Crystal; System; Functional; Remark; Result
tin solute at the Σ3[1-10](112) symmetrical tilt grain boundary in body-centered cubic molybdenum; areal solute density 1/0.73 nm⁻²; r2SCAN meta-GGA; only its sign was checked against measurements; "ΔW_sep per solute atom (Rice-Wang), solute at the most stable site of either fracture surface, negative for embrittlement -2.34 eV; segregation-induced change in ideal work of fracture per unit area, solute at its most stable site on either fracture surface -0.51 J/m^2"
interstitial C at the metastable form of the coincidence interface of RuAl(110) with O-terminated α-quartz SiO2(0001); A = 1.26 nm² per solute, coincidence lattice of 10:6 surface meshes, azimuthal rotation 0°, SiO2 strained by 1.1% and -1%; r2SCAN meta-GGA; "this method missed its lab check; an idealized interface, with no sites tried inside the SiO2; the partner has distorted; the clean interface may be only metastable; the host has moments that may be an artifact; the interface was relaxed in a higher electronic state; the conductor would break within itself first; the fracture surfaces are metastable; the bare oxygen-rich face may have a lower form"; "free-surface minus interface segregation energy per solute atom (Rice-Wang, negative = embrittling), with the solute on the RuAl fracture surface -0.17 eV; solute-induced change in the work of separation per unit area, with the solute left on the RuAl fracture surface -0.02 J/m^2"
Sn-for-Al substitution at the Σ5 (310)[001] symmetric tilt grain boundary in NiAl of CsCl type; areal solute density 1/0.78 nm⁻²; RPBE; not checked against measurements; Δ(2γ_int) per solute atom in the Rice-Wang model, solute in the as-cleaved position (negative = embrittling) -0.46 eV
W at the fcc Cu Σ5 (310)[001] symmetric tilt GB; areal solute density 1/0.81 nm⁻²; DFT (PBEsol); only its sign in r2SCAN was checked against measurements; ΔW_sep per solute atom (Rice-Wang), solute at the most stable site of either fracture surface, negative for embrittlement 0.33 eV
N interstitial located at the Sigma 9 (221)[1-10] symmetric tilt boundary in RuAl of CsCl type; areal solute density 1/0.80 nm⁻²; RPBE; not checked against measurements; ΔW_sep per solute atom (Rice-Wang), solute at the most stable site of either fracture surface, negative for embrittlement -1.08 eV
W at the coincidence interface of Mo(110) with N-terminated wurtzite AlN(000-1); one solute atom per 0.84 nm², matched at 6:5 surface cells, rotated by 19.5°, AlN strained by 1.4% and -0.6%; RPBE; "the same calculation in r2SCAN missed its lab check; an idealized interface, with no sites tried inside the AlN"; change in ideal work of separation per segregant atom, Rice-Wang thermodynamic model, segregant on the Mo fracture surface (negative if embrittling) 0.02 eV
W substituting for Al at the Σ3 (111)[1-10] symmetric tilt grain boundary in IrAl with the CsCl structure; areal solute density 1/0.62 nm⁻²; DFT (PBEsol); "not checked against measurements; the fracture surfaces are metastable"; Δ(2γ_int) per solute atom in the Rice-Wang model, solute in the as-cleaved position (negative = embrittling) 1.78 eV
B substituting for Si at the coincidence interface of tetragonal WSi2(110) with N-terminated TiN(111); one solute atom per 0.71 nm², matched at 4:9 surface cells, rotated by 0.2°, TiN strained by 1.2% and 0.4%; RPBE; "the same calculation in r2SCAN missed its lab check; an idealized interface, with no sites tried inside the TiN"; free-surface minus interface segregation energy per solute atom (Rice-Wang, negative = embrittling), with the solute on the WSi2 fracture surface 0.36 eV
In solute at the Cu(111)∥bcc-Ta(110) CSL interface; 0.78 nm² of interface per solute atom, supercell with 14:10 surface cells, rotation angle 10.2°, in-plane strains in Ta of 3.1% and -2.7%; RPBE; "the same calculation in r2SCAN missed its lab check; an idealized interface, with no sites tried inside the Ta; the conductor would break within itself first"; change in ideal work of separation per segregant atom, Rice-Wang thermodynamic model, segregant on the Cu fracture surface (negative if embrittling) -0.67 eV
Al substituting for Co at the coincidence interface of B20 CoSi(001) with O-terminated α-quartz SiO2(0001); one solute atom per 1.54 nm², matched at 8:7 surface cells, rotated by 0°, SiO2 strained by 2.9% and 1.8%; r2SCAN meta-GGA; "this method missed its lab check; an idealized interface, with no sites tried inside the SiO2; the partner has distorted; the host has moments that may be an artifact; the interface was relaxed in a higher electronic state; the fracture surfaces are metastable; the conductor would break within itself first; the bare oxygen-rich face may have a lower form"; "free-surface minus interface segregation energy per solute atom (Rice-Wang, negative = embrittling), with the solute on the CoSi fracture surface -0.61 eV; solute-induced change in the work of separation per unit area, with the solute left on the CoSi fracture surface -0.06 J/m^2"
WSi2 (C11b), (112)[1-10] symmetric tilt GB, C on Si site; areal solute density 1/0.82 nm⁻²; r2SCAN meta-GGA; not checked against measurements; "ΔW_sep per solute atom (Rice-Wang), solute at the most stable site of either fracture surface, negative for embrittlement 0.81 eV; segregation-induced change in ideal work of fracture per unit area, solute at its most stable site on either fracture surface 0.16 J/m^2; free surface segregation energy E_seg (bulk WSi2 substitutional reference, solute in its lowest-energy site on either fracture surface, exothermic negative) -2.27 eV"
Hf solute at the CSL-matched Cu(111)‖Ru(0001) interface; 0.72 nm² of interface per solute atom, supercell with 13:12 surface cells, rotation angle 16.1°, in-plane strains in Ru of -2.7% and -2.7%; DFT (PBEsol); "the same calculation in r2SCAN missed its lab check; an idealized interface, with no sites tried inside the Ru; the conductor would break within itself first"; change in ideal work of separation per segregant atom, Rice-Wang thermodynamic model, segregant on the Cu fracture surface (negative if embrittling) 0.67 eV
Al-segregated Mo(001)/TiN(001) coincidence interface; A = 0.79 nm² per solute, coincidence lattice of 8:9 surface meshes, azimuthal rotation 45°, TiN strained by -0.7% and -0.7%; RPBE; "the same calculation in r2SCAN missed its lab check; an idealized interface, with no sites tried inside the TiN"; change in ideal work of separation per segregant atom, Rice-Wang thermodynamic model, segregant on the Mo fracture surface (negative if embrittling) -0.09 eV
MoSi2 (C11b), (112)[1-10] symmetric tilt GB, As on Si site; areal solute density 1/0.82 nm⁻²; RPBE; not checked against measurements; ΔW_sep per solute atom (Rice-Wang), solute at the most stable site of either fracture surface, negative for embrittlement -1.15 eV
C interstitial solute at the (101) TB in MnP-type NiSi; areal solute density 1/1.01 nm⁻²; r2SCAN meta-GGA; "not checked against measurements; the fracture surfaces are metastable"; "Δ(2γ_int) per solute atom in the Rice-Wang model, solute in the as-cleaved position (negative = embrittling) -0.93 eV; change in work of separation per unit area (solute left in its as-cleaved position) -0.15 J/m^2; interstitial free-surface segregation energy relative to bulk NiSi, solute left where the cleavage places it (negative when bound) -2.28 eV"
Si_Al substitutional defect at the coincidence-site interface of Al3Sc(111) and TiN(111), the latter Ti-terminated; A = 0.87 nm² per solute, coincidence lattice of 1:4 surface meshes, azimuthal rotation 0°, TiN strained by -3.4% and -3.4%; RPBE; "the same calculation in r2SCAN missed its lab check; an idealized interface, with no sites tried inside the TiN; the conductor would break within itself first"; free-surface minus interface segregation energy per solute atom (Rice-Wang, negative = embrittling), with the solute on the Al3Sc fracture surface -0.16 eV